Computed values

| crystal | symmetry | system | theory | remark | result |
|---|---|---|---|---|---|
| lutetium orthoniobate (LuNbO4) | P-4m2 | - | r2SCAN | - | reciprocal of the direction-averaged inverse hole effective mass 1.486 m_e |
| Pb2PTaO6 | Amm2 | - | PBEsol | doubtful | reciprocal of the direction-averaged inverse hole effective mass 0.751 m_e |
| Ga2InP3 | P3m1 | - | optB88-vdW | - | reciprocal of the direction-averaged inverse hole effective mass 0.186 m_e |
| La3LuO6 | R-3 | - | PBE | doubtful | reciprocal of the direction-averaged inverse hole effective mass 2.304 m_e |
| B6Sb | R-3m | - | RPBE+D3 | - | reciprocal of the direction-averaged inverse hole effective mass 0.522 m_e |
| Y2GeTiO6 | R32 | - | r2SCAN | - | reciprocal of the direction-averaged inverse hole effective mass 2.325 m_e |
| GaBP2 | P-4m2 | - | PBE | - | reciprocal of the direction-averaged inverse hole effective mass 0.241 m_e |
| Al7Ga2P3As6 | Cm | uniaxially strained by -1.5% along [100] | GLLB-SC | - | reciprocal of the direction-averaged inverse hole effective mass 0.286 m_e |
| KScZr2O6 | Amm2 | - | r²SCAN+D3(BJ) | - | reciprocal of the direction-averaged inverse hole effective mass 1.804 m_e |
| α-quartz germanium oxide | - | (0001) biaxial strain, ε = +3% | revPBE | doubtful | reciprocal of the direction-averaged inverse hole effective mass 3.553 m_e |
| Te2SiO6 | P21/c | - | PBEsol | - | reciprocal of the direction-averaged inverse hole effective mass 1.681 m_e |
| CuBiO2 | Immm | -1.5% biaxial strain in the (010) plane | r2SCAN | - | reciprocal of the direction-averaged inverse hole effective mass 1.358 m_e; energy relative to the unstrained structure 4.944 meV/atom; average in-plane stress (tensile positive) -3.002 GPa |
| Sr3NAs | Pnma | - | PBEsol | - | reciprocal of the direction-averaged inverse hole effective mass 0.420 m_e |
| Ba2ZrTiO6 | Amm2 | -1.5% biaxial strain in the (001) plane | PBEsol | doubtful | reciprocal of the direction-averaged inverse hole effective mass 1.264 m_e |
| Ti2SiO6 | C2 | - | PBE | doubtful | reciprocal of the direction-averaged inverse hole effective mass 2.148 m_e |
| Cd3SSe2 | Cm | - | r2SCAN | - | reciprocal of the direction-averaged inverse hole effective mass 0.330 m_e |
| Bi4O3S3 | C2 | - | PBE+D3(BJ) | - | reciprocal of the direction-averaged inverse hole effective mass 0.496 m_e |
| ordered InSe0.75S0.25 | P3m1 | - | r²SCAN+D4 | - | reciprocal of the direction-averaged inverse hole effective mass 0.268 m_e |
| RbScTi2O6 | I-42m | at 5 GPa | PBEsol | - | reciprocal of the direction-averaged inverse hole effective mass 1.055 m_e |
| SnSi5C6 | P3m1 | -3% uniaxial deformation along [1-100], cell otherwise fixed | GFN1-xTB (tight binding) | - | reciprocal of the direction-averaged inverse hole effective mass 1.139 m_e; energy relative to the unstrained structure 13.47 meV/atom; applied uniaxial stress (σ > 0 for tension) -12.67 GPa |
| TiPt2S2Se4 | - | 2D sheet, +1% uniaxial strain along the shortest lattice vector | PBEsol | - | reciprocal of the direction-averaged inverse hole effective mass 0.374 m_e; energy relative to the unstrained structure 0.741 meV/atom; in-plane uniaxial stress (+ tensile, − compressive) 0.715 N/m |
| InGaO3 | R32 | -2.25% (0001) biaxial strain, out-of-plane dimension fixed | PBE+D3(BJ) | doubtful | reciprocal of the direction-averaged inverse hole effective mass 2.249 m_e |
| Na6ZnS4 | P63mc | - | r²SCAN+D3(BJ) | - | reciprocal of the direction-averaged inverse hole effective mass 0.812 m_e |
| ordered MoSe1.25S0.75 | Cm | uniaxially strained by -1% along [010] | rev-vdW-DF2 | - | reciprocal of the direction-averaged inverse hole effective mass 0.951 m_e; energy relative to the unstrained structure 1.179 meV/atom; applied uniaxial stress (σ > 0 for tension) -1.838 GPa |
| HfZrSe4 | P-4m2 | - | GLLB-SC | doubtful | reciprocal of the direction-averaged inverse hole effective mass 0.531 m_e |
| ordered In0.75Ga0.25P | Cm | (001) biaxial strain, ε = +0.75% | r2SCAN | - | reciprocal of the direction-averaged inverse hole effective mass 0.194 m_e |
| PdTe2 | - | sheet, +2% biaxial strain in its plane | GLLB-SC | doubtful | reciprocal of the direction-averaged inverse hole effective mass 0.788 m_e |
| CdPbO2 | P4mm | at 3 GPa | rev-vdW-DF2 | - | reciprocal of the direction-averaged inverse hole effective mass 0.469 m_e |
| ZrGe2N4 | R3m | -1.5% uniaxial strain along [0001] | PBEsol | doubtful | reciprocal of the direction-averaged inverse hole effective mass 1.102 m_e |
| SnGeO3 | Cm | - | PBE | - | reciprocal of the direction-averaged inverse hole effective mass 0.794 m_e |
| Mg2SiO4 | Fd-3m | -3% biaxial strain in the (001) plane, other dimensions held | PBE | doubtful | reciprocal of the direction-averaged inverse hole effective mass 2.132 m_e |
| kalsilite KAlSiO4 | P31c | (0001) biaxial strain, ε = -3% | PBEsol | - | reciprocal of the direction-averaged inverse hole effective mass 1.824 m_e; energy relative to the unstrained structure 10.79 meV/atom; average in-plane stress (tensile positive) -3.939 GPa |